With SevenNet-l3i5 (machine-learned potential), we obtain for orthorhombic HfTi₃O₈ (hafnium titanium oxide) in No. 71 a mixing energy relative to TiO₂ and HfO₂ in the P42/mnm structure of 15.58 meV atom⁻¹.

Calculations on monoclinic Mg₃Zn₅O₈ (magnesium zinc oxide) in No. 6 with PBEsol yield a cell volume per atom of 12 Å^3/atom.

With PET-MAD-S 1.6 (machine-learned potential), we obtain for hexagonal Hf₂ZnC (hafnium zinc carbide) in No. 194 a bulk modulus of 121 GPa.

Calculations on tetragonal intermetallic RuIr₂NiAl₄ in No. 99 with PBEsol yield a bulk modulus of 220 GPa.

Calculations on cadmium replacing indium (next to 12 Cu, 1 In and 3 Mg) in monoclinic intermetallic MgCu₈In₃ in No. 8 (1 in 9) with PBEsol yield an average DOS within approximately ±0.4 eV of the Fermi level of 0.363 states/eV per atom.

With PBEsol, we obtain for the (100) surface of orthorhombic Rh₅Ge₂Si in No. 55 (13.4 Å film) a surface energy of 1.9 J/m2.

With PET-OMAD-S+D3(BJ) (machine-learned potential), we obtain for rhombohedral Mg₂SbAsSe₆ in No. 146 a bulk modulus of 35 GPa.

With HSEsol, we obtain for the (11-20) surface of EuCdPb in P63mc (10.0 Å film) a net spin moment of 2.3 μ_B/atom.

With r2SCAN, we obtain for Pd substituting for Co in Fe7Co2PtNi4 in P2/m (1 in 4) a substitution energy E_sub of 0.0 eV.

With r2SCAN+SOC, we obtain for the (001) surface of orthorhombic intermetallic LaPd₂Au in No. 51 (20.5 Å film) (remark: doubtful: it includes the strain energy of another functional's geometry) a surface energy of 1.1 J/m2.

With PBEsol, we obtain for the (001) surface of tetragonal MgRh₄Ge₆ (magnesium rhodium germanide) in No. 121 (4.5 Å film) a surface energy of 1.4 J/m2.

With r2SCAN, we obtain for scandium replacing calcium (10-fold site) in triclinic intermetallic Ca₅Pt₂ in No. 2 (1 in 20) a length of lattice vector a of 6.663 Å, a unit cell dimension b of 7.594 Å, a unit cell dimension c of 8.628 Å, an average bond length at the dopant site (2 nearest neighbors) of 2.658 Å and a ΔV/V (per-atom volumes) of -1.135 %.